{"formula": "Pt(MeCp)Me3 adsorbed on bare Co(0001)", "case": "coverage 1.19 per nm², intact", "xc": "r2SCAN+rVV10", "remark": "at best metastable, as a reacted form is lower in r2SCAN+rVV10", "shortest C_ads–Co_surf bond distance [Å]": 2.24, "maximum change in Pt–C bond length upon adsorption [Å]": 0.196, "largest change in C-C bond length on adsorption [Å]": 0.054, "maximum change in C–H bond length upon adsorption [Å]": 0.042}